Relaxed structures from a DFT study of N on C's site at the C core of the 90° Shockley partial in SiC (F-43m)

They can include metastable forms and reference structures, such as a clean host or a free molecule. Learned potentials proposed many of the starting structures, and made any amorphous part.

The defect in the dipole's cell (C287NSi288, charge +1), relaxed in r2SCAN:
576
Lattice="15.0888 -15.1411 0.0158 16.9147 15.1411 -0.0209 0 0 12.3218" pbc="T T T"
Si 17.458 -12.286 0.011
C 12.05 -10.416 0.01
Si 13.838 -9.777 0.009
C 8.443 -7.885 0.015
C 13.822 -7.884 0.006
Si 15.608 -7.255 0.006
C 15.644 -5.364 0.005
C 20.926 -5.381 0.006
Si 22.698 -4.79 0.023
Si 6.601 -4.694 0.011
Si 17.432 -4.735 0.003
C 22.751 -2.9 0.025
C 27.845 -2.914 0.007
C 6.525 -2.805 0.005
C 17.539 -2.845 0.001
Si 2.875 -2.196 0.011
Si 14.034 -2.197 0.002
C 2.614 -0.309 0.032
C 14.295 -0.314 0.003
Si 0.811 0.321 0.004
Si 6.05 0.361 0.017
C 16.281 2.212 -0.002
C 27.248 2.156 -0.001
Si 18.08 2.844 -0.006
Si 29.045 2.832 -0.009
Si 12.824 2.899 0
C 18.154 4.733 0
C 23.558 4.666 0.016
C 12.867 4.765 0.006
Si 25.355 5.335 0.01
Si 14.628 5.378 0.003
Si 19.946 5.358 0.005
C 9.339 7.243 -0.003
C 14.636 7.256 0.006
C 19.966 7.253 0.002
Si 11.103 7.851 0.02
Si 16.399 7.888 0
Si 21.754 7.888 0.006
C 11.08 9.718 0.047
C 16.363 9.775 -0.004
C 21.731 9.787 -0.004
Si 12.827 10.353 0.006
Si 18.127 10.409 -0.008
C 18.03 12.298 -0.015
Si 14.473 12.905 -0.018
Si 10.915 0.501 0.138
Si 23.534 2.763 0.079
Si 24.518 -2.33 0.168
C 25.057 -0.487 0.608
Si 8.813 0.505 1.166
C 26.59 -0.488 1.314
C 9.41 -2.733 1.448
C 13.045 -12.936 1.544
Si 14.813 -12.295 1.549
C 14.736 -10.407 1.548
C 20.03 -10.367 1.53
Si 16.506 -9.772 1.547
C 11.13 -7.886 1.547
C 16.49 -7.885 1.545
C 21.775 -7.882 1.538
Si 12.932 -7.252 1.548
Si 18.261 -7.252 1.544
C 12.967 -5.352 1.547
C 18.291 -5.37 1.544
C 7.55 -5.299 1.546
Si 20.065 -4.756 1.546
Si 9.368 -4.66 1.508
Si 14.773 -4.729 1.546
C 20.149 -2.87 1.541
C 14.88 -2.836 1.548
Si 11.339 -2.15 1.526
Si 16.696 -2.205 1.54
C 22.17 -0.383 1.491
C 16.938 -0.318 1.526
Si 18.76 0.309 1.499
Si 30.175 0.311 1.512
C 3.259 2.228 1.533
C 13.649 2.22 1.541
C 18.969 2.198 1.525
C 8.448 2.319 1.466
Si 20.799 2.806 1.535
Si 4.982 2.903 1.516
Si 10.2 2.947 1.525
Si 15.426 2.85 1.541
C 15.496 4.737 1.542
C 20.849 4.708 1.54
C 26.244 4.668 1.54
C 10.219 4.796 1.538
Si 6.696 5.401 1.508
Si 11.988 5.381 1.545
Si 17.273 5.369 1.541
C 22.67 7.246 1.545
C 17.291 7.259 1.541
Si 13.747 7.872 1.547
Si 19.07 7.892 1.54
C 13.713 9.751 1.549
C 19.041 9.787 1.535
Si 15.463 10.394 1.536
Si 20.821 10.431 1.534
C 15.37 12.281 1.524
Si 17.11 12.93 1.523
C 16.885 14.821 1.518
Si 11.135 -9.799 1.554
Si 23.545 -7.295 1.55
Si 7.546 -7.229 1.559
C 23.542 -5.444 1.559
Si 25.29 -4.838 1.625
C 3.824 -2.814 1.555
Si 21.921 -2.277 1.556
Si 26.965 -2.328 1.555
Si 5.61 -2.144 1.568
C 5.335 -0.258 1.613
C 11.757 -0.299 1.589
Si 3.48 0.343 1.563
Si 13.501 0.329 1.559
C 24.386 2.108 1.638
Si 26.273 2.736 1.559
Si 22.653 5.326 1.569
C 11.988 7.245 1.557
C 25.261 -2.988 1.713
Si 23.911 0.228 1.876
C 9.092 -0.277 2.893
Si 8.602 -2.103 3.021
C 29.276 -0.335 3.01
Si 21.337 0.266 3.021
Si 27.405 0.266 2.967
Si 7.577 2.947 3.014
C 7.579 4.802 3.042
C 15.711 -12.927 3.088
Si 17.463 -12.287 3.092
C 12.05 -10.421 3.089
C 17.393 -10.403 3.086
Si 13.836 -9.781 3.088
Si 19.149 -9.761 3.081
C 8.443 -7.883 3.096
C 13.823 -7.887 3.086
C 19.131 -7.889 3.083
Si 15.609 -7.256 3.085
Si 20.894 -7.276 3.08
Si 10.238 -7.227 3.084
C 15.646 -5.366 3.084
C 20.903 -5.417 3.085
C 10.257 -5.302 3.071
Si 22.668 -4.848 3.093
Si 12.082 -4.702 3.087
Si 17.431 -4.736 3.083
Si 6.653 -4.636 3.093
C 22.676 -3.02 3.091
C 27.847 -2.9 3.101
C 12.166 -2.805 3.096
C 17.535 -2.848 3.081
C 6.646 -2.67 3.091
Si 2.867 -2.199 3.088
Si 14.025 -2.19 3.091
Si 19.324 -2.226 3.078
C 2.622 -0.308 3.087
C 14.298 -0.307 3.112
C 19.547 -0.336 3.057
Si 0.823 0.322 3.07
Si 10.865 0.347 3.091
Si 16.105 0.324 3.086
C 11.016 2.238 3.06
C 16.29 2.212 3.077
C 21.663 2.155 3.095
C 27.242 2.165 3.065
C 5.821 2.351 3.068
Si 18.089 2.841 3.073
Si 29.034 2.822 3.061
Si 12.79 2.855 3.076
C 12.846 4.736 3.084
C 18.161 4.735 3.077
C 23.548 4.68 3.127
Si 25.353 5.333 3.089
Si 9.342 5.399 3.074
Si 14.618 5.363 3.082
Si 19.955 5.359 3.082
C 14.629 7.245 3.085
C 9.337 7.253 3.083
C 19.978 7.263 3.079
Si 11.106 7.847 3.102
Si 16.395 7.882 3.081
Si 21.771 7.904 3.083
C 11.089 9.703 3.129
C 16.359 9.77 3.076
C 21.763 9.826 3.074
Si 12.826 10.358 3.094
Si 18.124 10.406 3.073
C 18.025 12.295 3.064
Si 14.466 12.916 3.056
Si 6.013 0.501 3.215
Si 23.53 2.76 3.182
Si 24.355 -2.35 3.269
C 23.844 -0.511 3.732
Si 8.106 0.51 4.25
C 22.305 -0.502 4.405
C 26.733 -0.379 4.549
C 8.438 2.32 4.549
C 13.036 -12.938 4.622
Si 14.809 -12.3 4.628
C 14.733 -10.41 4.628
C 20.028 -10.364 4.63
Si 11.151 -9.777 4.629
Si 16.504 -9.774 4.627
C 11.14 -7.872 4.623
C 16.488 -7.888 4.626
C 21.777 -7.88 4.621
Si 18.259 -7.256 4.623
Si 23.546 -7.285 4.638
Si 7.544 -7.229 4.636
Si 12.937 -7.246 4.625
C 12.972 -5.351 4.622
C 18.287 -5.376 4.624
C 23.544 -5.428 4.646
C 7.55 -5.301 4.632
Si 20.06 -4.769 4.623
Si 9.365 -4.661 4.623
Si 14.776 -4.729 4.624
C 20.136 -2.893 4.621
C 3.807 -2.833 4.623
C 14.886 -2.84 4.624
C 9.403 -2.734 4.619
Si 21.905 -2.331 4.613
Si 26.96 -2.273 4.632
Si 16.698 -2.205 4.622
Si 5.575 -2.145 4.628
C 16.941 -0.319 4.622
Si 3.418 0.334 4.646
Si 13.437 0.34 4.647
Si 18.742 0.314 4.604
Si 30.154 0.309 4.57
C 3.251 2.228 4.622
C 13.639 2.222 4.621
C 18.953 2.204 4.617
Si 15.425 2.847 4.617
Si 20.775 2.82 4.62
Si 26.34 2.811 4.638
Si 4.977 2.909 4.62
Si 10.194 2.901 4.598
C 15.494 4.735 4.621
C 20.841 4.719 4.626
C 26.279 4.713 4.622
C 10.215 4.768 4.609
Si 22.646 5.343 4.647
Si 6.698 5.399 4.594
Si 11.983 5.371 4.626
Si 17.274 5.365 4.619
C 11.986 7.238 4.638
C 17.29 7.255 4.619
C 22.665 7.258 4.629
Si 13.746 7.867 4.627
Si 19.069 7.886 4.619
C 13.715 9.743 4.627
C 19.037 9.779 4.613
Si 15.462 10.396 4.615
Si 20.815 10.421 4.613
C 15.369 12.286 4.601
Si 17.11 12.931 4.601
C 16.887 14.824 4.583
Si 25.299 -4.827 4.684
C 25.277 -2.972 4.741
Si 11.296 -2.152 4.651
C 5.162 -0.284 4.682
C 11.577 -0.269 4.694
C 24.559 2.142 4.74
Si 24.99 0.259 4.954
C 7.825 -0.284 5.961
Si 21.512 0.258 6.049
Si 8.32 -2.137 6.093
C 19.637 -0.338 6.104
C 29.36 -0.339 6.126
Si 27.57 0.263 6.08
C 21.694 2.158 6.138
C 5.873 2.256 6.144
Si 7.587 2.934 6.102
C 7.578 4.79 6.128
Si 9.343 5.387 6.148
C 18.03 12.298 6.145
Si 14.472 12.906 6.143
C 15.705 -12.927 6.171
Si 17.457 -12.285 6.172
C 12.054 -10.414 6.171
C 17.393 -10.398 6.168
Si 13.838 -9.776 6.17
Si 19.147 -9.743 6.163
C 8.443 -7.88 6.177
C 13.823 -7.883 6.167
C 19.136 -7.87 6.164
Si 15.609 -7.254 6.167
Si 20.906 -7.256 6.162
Si 10.243 -7.237 6.163
C 15.645 -5.363 6.166
C 20.927 -5.381 6.167
C 10.272 -5.327 6.151
Si 22.699 -4.788 6.184
Si 6.601 -4.694 6.172
Si 12.091 -4.713 6.162
Si 17.432 -4.735 6.164
C 22.753 -2.899 6.186
C 27.845 -2.916 6.168
C 6.525 -2.804 6.167
C 12.196 -2.823 6.161
C 17.539 -2.845 6.162
Si 2.875 -2.196 6.171
Si 14.034 -2.197 6.163
Si 19.336 -2.223 6.153
C 2.614 -0.309 6.193
C 14.296 -0.313 6.165
Si 0.81 0.321 6.165
Si 16.093 0.323 6.153
Si 6.05 0.361 6.177
C 16.282 2.212 6.16
C 27.266 2.159 6.167
C 11.072 2.347 6.153
Si 18.081 2.843 6.155
Si 23.54 2.762 6.221
Si 29.045 2.832 6.154
Si 12.825 2.899 6.161
C 18.155 4.733 6.162
C 23.55 4.683 6.19
C 12.867 4.765 6.166
Si 25.353 5.337 6.163
Si 14.629 5.378 6.163
Si 19.948 5.357 6.164
C 9.339 7.243 6.159
C 14.636 7.256 6.166
C 19.967 7.252 6.163
Si 11.103 7.851 6.181
Si 16.4 7.888 6.16
Si 21.755 7.888 6.166
C 11.08 9.717 6.209
C 16.363 9.775 6.156
C 21.732 9.787 6.157
Si 12.827 10.354 6.166
Si 18.127 10.409 6.153
Si 24.521 -2.324 6.331
Si 10.915 0.501 6.299
C 25.057 -0.496 6.77
Si 8.814 0.505 7.327
C 26.59 -0.492 7.476
C 9.41 -2.733 7.609
C 8.448 2.319 7.626
C 13.046 -12.936 7.709
Si 14.814 -12.295 7.712
C 14.736 -10.407 7.709
C 20.03 -10.367 7.691
Si 11.134 -9.799 7.71
Si 16.506 -9.771 7.708
C 11.13 -7.886 7.707
C 16.491 -7.885 7.706
C 21.775 -7.881 7.699
Si 12.932 -7.252 7.708
Si 18.262 -7.251 7.705
Si 23.545 -7.294 7.712
Si 7.545 -7.229 7.719
C 12.967 -5.352 7.708
C 18.292 -5.369 7.705
C 23.542 -5.443 7.721
C 7.55 -5.299 7.708
Si 20.067 -4.755 7.707
Si 9.368 -4.66 7.669
Si 14.773 -4.729 7.707
C 20.151 -2.868 7.702
C 3.824 -2.814 7.716
C 14.88 -2.836 7.709
Si 21.923 -2.274 7.714
Si 26.967 -2.331 7.714
Si 11.339 -2.15 7.687
Si 16.696 -2.205 7.7
Si 5.61 -2.144 7.729
C 22.174 -0.379 7.654
C 16.939 -0.317 7.688
Si 3.48 0.343 7.724
Si 13.501 0.329 7.72
Si 18.761 0.309 7.659
Si 30.174 0.311 7.671
C 3.259 2.228 7.694
C 13.649 2.22 7.702
C 18.967 2.199 7.692
Si 26.274 2.736 7.707
Si 20.794 2.808 7.689
Si 4.982 2.904 7.677
Si 10.2 2.947 7.685
Si 15.426 2.85 7.702
C 15.496 4.737 7.703
C 20.847 4.709 7.704
C 26.243 4.668 7.699
C 10.219 4.796 7.699
Si 22.649 5.331 7.721
Si 6.696 5.402 7.668
Si 11.988 5.381 7.705
Si 17.273 5.369 7.701
C 11.988 7.245 7.717
C 22.669 7.249 7.712
C 17.29 7.259 7.702
Si 13.747 7.872 7.708
Si 19.069 7.892 7.701
C 13.713 9.75 7.71
C 19.041 9.787 7.696
Si 15.463 10.394 7.697
Si 20.82 10.431 7.696
C 15.37 12.281 7.684
Si 17.11 12.93 7.684
C 16.885 14.821 7.679
Si 25.291 -4.839 7.787
C 5.335 -0.258 7.774
C 11.757 -0.299 7.75
C 24.39 2.108 7.833
C 25.263 -2.991 7.877
Si 23.918 0.231 8.029
C 9.092 -0.277 9.054
Si 27.405 0.258 9.116
C 15.712 -12.927 9.25
C 12.047 -10.424 9.249
C 17.394 -10.402 9.248
Si 13.836 -9.781 9.248
Si 19.15 -9.76 9.242
C 13.822 -7.888 9.247
C 19.132 -7.887 9.244
Si 15.608 -7.256 9.246
Si 20.896 -7.274 9.241
Si 10.237 -7.23 9.243
C 15.645 -5.366 9.245
C 20.905 -5.413 9.246
C 10.257 -5.304 9.232
Si 12.082 -4.703 9.247
Si 17.431 -4.736 9.244
C 17.536 -2.847 9.242
Si 2.867 -2.198 9.249
Si 19.324 -2.226 9.239
Si 8.602 -2.103 9.182
C 2.622 -0.308 9.248
C 19.548 -0.335 9.218
C 29.275 -0.335 9.172
Si 0.823 0.322 9.231
Si 16.104 0.324 9.247
Si 21.336 0.262 9.181
C 11.015 2.238 9.221
C 16.288 2.212 9.239
C 27.225 2.16 9.231
C 5.821 2.351 9.229
Si 18.087 2.842 9.235
Si 29.035 2.821 9.224
Si 7.578 2.947 9.175
Si 12.79 2.855 9.237
C 12.846 4.736 9.245
C 18.16 4.735 9.239
C 7.579 4.802 9.203
Si 25.355 5.332 9.241
Si 9.342 5.399 9.235
Si 14.617 5.363 9.243
Si 19.952 5.361 9.242
C 14.629 7.245 9.246
C 9.338 7.253 9.244
C 19.977 7.264 9.241
Si 16.395 7.882 9.241
Si 21.769 7.906 9.245
C 16.359 9.77 9.237
C 21.763 9.827 9.236
Si 18.124 10.406 9.234
C 18.025 12.295 9.225
Si 14.467 12.915 9.216
Si 17.465 -12.286 9.253
C 8.441 -7.888 9.257
Si 22.671 -4.843 9.254
Si 6.652 -4.636 9.254
C 22.68 -3.01 9.253
C 27.848 -2.901 9.263
C 12.165 -2.806 9.257
C 6.646 -2.67 9.252
Si 14.024 -2.191 9.251
C 14.298 -0.307 9.273
Si 10.865 0.347 9.252
C 21.67 2.157 9.266
Si 23.505 2.777 9.309
C 23.549 4.674 9.297
Si 11.106 7.846 9.263
C 11.09 9.701 9.291
Si 12.827 10.356 9.255
Si 24.36 -2.345 9.429
Si 6.014 0.501 9.376
C 23.836 -0.483 9.91
Si 8.106 0.51 10.411
C 22.301 -0.498 10.572
C 26.734 -0.373 10.707
Si 30.155 0.308 10.73
C 8.438 2.32 10.71
C 16.887 14.824 10.744
C 13.034 -12.939 10.783
Si 14.81 -12.3 10.788
C 14.732 -10.41 10.789
C 20.028 -10.364 10.791
Si 11.152 -9.784 10.79
Si 16.504 -9.774 10.788
C 11.135 -7.88 10.784
C 16.487 -7.888 10.787
C 21.777 -7.879 10.782
Si 18.259 -7.256 10.784
Si 23.546 -7.284 10.799
Si 7.544 -7.231 10.797
Si 12.935 -7.25 10.786
C 12.97 -5.354 10.783
C 18.287 -5.376 10.785
C 23.544 -5.427 10.806
C 7.549 -5.303 10.793
Si 20.06 -4.769 10.784
Si 25.3 -4.829 10.844
Si 9.365 -4.662 10.784
Si 14.775 -4.731 10.785
C 20.136 -2.892 10.782
C 3.807 -2.833 10.784
C 14.886 -2.841 10.785
C 9.403 -2.735 10.78
Si 21.904 -2.331 10.775
Si 26.962 -2.28 10.793
Si 11.296 -2.153 10.812
Si 16.698 -2.205 10.782
Si 5.575 -2.145 10.789
C 5.162 -0.284 10.843
C 16.941 -0.318 10.782
Si 3.418 0.334 10.807
Si 13.437 0.34 10.808
Si 18.74 0.313 10.765
C 3.252 2.228 10.783
C 13.637 2.222 10.782
C 18.954 2.205 10.778
Si 15.423 2.847 10.778
Si 20.771 2.825 10.783
Si 26.362 2.812 10.796
Si 4.978 2.909 10.781
Si 10.194 2.901 10.759
C 15.493 4.735 10.782
C 20.84 4.72 10.788
C 26.263 4.694 10.783
C 10.215 4.768 10.77
Si 22.64 5.345 10.81
Si 6.698 5.4 10.754
Si 11.983 5.37 10.787
Si 17.273 5.366 10.78
C 11.986 7.237 10.799
C 17.289 7.255 10.781
C 22.665 7.255 10.791
Si 13.747 7.866 10.788
Si 19.068 7.887 10.781
C 13.716 9.742 10.789
C 19.036 9.78 10.774
Si 15.462 10.395 10.776
Si 20.814 10.422 10.774
C 15.369 12.287 10.763
Si 17.111 12.931 10.762
C 25.277 -2.97 10.901
C 11.576 -0.269 10.855
N 24.572 2.147 10.916
Si 25.003 0.223 11.128
C 7.825 -0.285 12.122
Si 21.507 0.25 12.212
Si 27.574 0.26 12.246
C 15.706 -12.927 12.331
C 17.393 -10.398 12.329
Si 19.147 -9.744 12.324
C 19.136 -7.87 12.325
Si 20.905 -7.256 12.323
Si 10.242 -7.239 12.326
C 10.272 -5.33 12.311
Si 12.091 -4.715 12.323
C 12.195 -2.824 12.322
Si 19.335 -2.224 12.315
Si 8.32 -2.137 12.254
C 19.635 -0.338 12.264
C 29.361 -0.339 12.286
Si 16.093 0.323 12.314
C 21.71 2.153 12.285
C 5.873 2.256 12.305
C 11.072 2.347 12.314
Si 7.587 2.934 12.263
C 7.578 4.79 12.289
Si 9.343 5.387 12.309
